We ran ωB97X-D3(BJ) on gaseous ZrMe2⁺ (doublet, cation of: dimethylzirconium) and found that its Zr-C distance (center to ligand) is 2.133 Å and its C-Zr-C angle is 102 degrees.